Calculated properties

According to r²SCAN+rVV10, the (10-11) surface of RaAs2O6 (P-31m) (7.0 Å film) has a VBM depth below vacuum of 6.2 eV.

At the DFT-LDA level, Hg₃STe₂ (Cmc2₁) (remark: doubtful: it includes the strain energy of another functional's geometry) shows an E_f of -0.2 eV/atom.

According to GGA-PBEsol, a neutral phosphorus vacancy (8-fold site) in CaRh₄P₃ (P4/mmm) (32 atoms/cell) has a density of electronic states g(E) within roughly 0.4 eV on either side of the Fermi level of 0.350 states/eV per atom.

According to MVS, YNi₄P₂ (P4₂/mnm) has a theoretical bandgap energy of 0.0 eV.

According to r²SCAN, Sr₂Ni₉Ga (Cmmm) has a density of electronic states g(E) within roughly 0.4 eV on either side of the Fermi level of 0.976 states/eV per atom, a degree of spin polarisation around EF of -51.77 % and a maximum atom-resolved spin moment of 0.615 μB.

At the Stillinger-Weber (force field) level, Cd₂HgSe₂Te (Imm2) shows a lowest Γ-point phonon frequency excluding acoustic modes (imaginary reported as negative) of 58.60 cm⁻¹.

At the MS-B86bl level, antimony on a lattice site in α-Cr (1 of 32 replaced) shows a substitution energy E_sub of 1.1 eV.

At the GGA-PBEsol level, Hf₂MoGe₂ (P4/mbm) shows a density of electronic states g(E) within roughly 0.4 eV on either side of the Fermi level of 0.342 states/eV per atom.

At the r²SCAN level, Co substituting for Fe (8-fold site) in Fe5Ge3 (P63/mcm) (1 in 20) shows a cell length a of 6.992 Å, a c-axis length of 4.806 Å, an average bond length at the dopant site (8 nearest neighbors) of 2.437 Å and a change in cell volume per atom of -1.433 %.

According to r²SCAN, the Ti₂C(112̄0) surface (P3̄m1) (9.1 Å thick) has a density of electronic states g(E) within roughly 0.2 eV on either side of the Fermi level of 0.855 states/eV per atom.

At the GGA-PBEsol level, a (100) film of Co3Si (about 8 Å thick, with Ni for the outermost Co) shows a density of electronic states g(E) within roughly 0.2 eV on either side of the Fermi level of 1.200 states/eV per atom, a degree of spin polarisation around EF of -49.43 % and a maximum atom-resolved spin moment of 1.138 μB.

According to r²SCAN+SOC, Ag₄Zn (C2/m) has a density of electronic states g(E) within roughly 0.2 eV on either side of the Fermi level of 0.258 states/eV per atom.

At the r²SCAN+rVV10 level, K₂NaCrF₆ (Fm3̄m) shows a maximum atom-resolved spin moment of 2.538 μB.

At the r²SCAN level, a substitutional zinc impurity at the gallium site (next to 4 As) in GaAlAsSb (R3m) (1 of 8 replaced) shows a cell length a of 4.165 Å, a c-axis length of 41.24 Å, an average bond length at the dopant site (4 nearest neighbors) of 2.493 Å and a change in cell volume per atom of -0.508 %.

According to r²SCAN, the NbW₂(101̄0) surface (P3̄m1) (11.7 Å thick) has a mean nearest-neighbour distance of 2.655 Å, a distance between the top and bottom atomic planes of the slab of 10.09 Å and a shortest interatomic distance of 2.551 Å.

At the MS-PBEl level, a neutral copper vacancy in CuAlF₆ (R3̄) (32-site supercell, all Δμ = 0 relative to the elemental phases) (remark: doubtful: it includes the strain energy of another functional's geometry) shows a defect formation enthalpy ΔHf of 9.5 eV.

According to TM, a neutral nitrogen vacancy (site 4 of 5) in Ga₃Al₃N₅P (Pm) (24 atoms/cell) has a theoretical E_LUMO − E_HOMO of 0.000 eV.

According to GGA-PBEsol, the HfW₂TiO₈(010) surface (Imm2) (10.2 Å thick) has a specific surface energy of 1.0 J/m².

According to EV93, a substitutional platinum impurity at the iron site (15-fold site) in xifengite (Fe₅Si₃) (1 of 20 replaced) has a density of electronic states g(E) within roughly 0.4 eV on either side of the Fermi level of 0.753 states/eV per atom, a degree of spin polarisation around EF of -50.32 %, a total magnetic moment per cell of 31.24 μB and a maximum atom-resolved spin moment of 2.053 μB.

According to BEEF-vdW, CdMn₂Br₆ (P3̄1m) has a maximum atom-resolved spin moment of 4.454 μB.

According to PBEsol+DMFT, the neutral gallium self-interstitial in Co₂GaGe₂ (P3̄m1) (30 atoms/cell) has a maximum long-time d-shell magnetic moment in the paramagnetic phase of 0.110 μB and a largest instantaneous d-shell magnetic moment of 1.351 μB.

According to r²SCAN, SrCuInS3 (Cmcm) has a cell length a of 3.887 Å, a b-axis length of 12.73 Å, a c-axis length of 10.11 Å, a crystallographic density Dx of 4.807 g/cm3, a mean nearest-neighbour distance of 2.496 Å and an average distance between each S atom and its closest neighbour of 2.342 Å.

At the HSE level, Cs₂RuO₂Cl₄ (I4/mmm) shows a theoretical min. direct gap of 3.273 eV.

At the B3PW91 level, rhombohedral KNbO₃ (R3m) shows a theoretical largest energy gap near the Fermi level of 3.995 eV and a theoretical E_LUMO − E_HOMO of 3.995 eV.